Calculated properties

| compound | space group | case | method | energy relative to the unstrained cell [meV/atom] | mean in-plane stress, positive in tension [GPa] |
|---|---|---|---|---|---|
| Pb3CdTe4 | Imma | -1.6% biaxial strain in the (100) plane | LDA | 7.368 | -2.527 |